## NiPdGe (space group P31m), substitutional Sn on the Ge site (Sn$_{\mathrm{Ge}}$) (next to 6 Ni and 3 Pd), on 1 of 9 sublattice sites
HISS results
density of states within about 0.4 eV of the Fermi level: 0.195 states/eV per atom

## Zr2Pt2GaAl (space group P-6m2), Hg substituting for Ga, 1 in 6
PBEsol results
density of states within about 0.4 eV of the Fermi level: 0.573 states/eV per atom

## IrCoSi$_4$ (space group P4/mmm), neutral Si-on-Co antisite (Si$_{\mathrm{Co}}$), 24-atom supercell
PBEsol results
density of states within about 0.4 eV of the Fermi level: 0.261 states/eV per atom

## TiTa$_2$Si$_2$C$_5$ (space group P3m1)
rev-vdW-DF2 results
density of states within about 0.4 eV of the Fermi level: 0.328 states/eV per atom

## PuNTe (space group P4/nmm), neutral vacant Te site (Va$_{\mathrm{Te}}$), 24-atom supercell
r²SCAN+D3(BJ) results
density of states within about 0.4 eV of the Fermi level: 0.753 states/eV per atom
spin polarisation near the Fermi level: 44.21 %
net spin moment of the cell: 29.69 μB
largest spin moment on one atom: 3.784 μB

## Cr$_5$CuSe$_8$ (space group I-4m2), substitutional Co on the Cr site (Co$_{\mathrm{Cr}}$) (4-fold site), on 1 of 10 sublattice sites
r2SCAN results
density of states within about 0.4 eV of the Fermi level: 0.261 states/eV per atom
spin polarisation near the Fermi level: 76.50 %
net spin moment of the cell: 29 μB
largest spin moment on one atom: 3.404 μB

## TaNb$_2$VC$_4$ (space group P4/mmm), substitutional Hf on the Nb site (Hf$_{\mathrm{Nb}}$), on 1 of 8 sublattice sites
HSE03 results
remark: doubtful: the cells may differ in a second way, such as a distortion that only some of them made, so their differences needn't come from the stated change
density of states within about 0.4 eV of the Fermi level: 0.359 states/eV per atom

## SnCo$_2$Mn (space group Fm-3m), substitutional Ta on the Sn site (Ta$_{\mathrm{Sn}}$), on 1 of 8 sublattice sites
PBEsol results
density of states within about 0.4 eV of the Fermi level: 0.415 states/eV per atom
spin polarisation near the Fermi level: 50.39 %
net spin moment of the cell: 41 μB
largest spin moment on one atom: 3.338 μB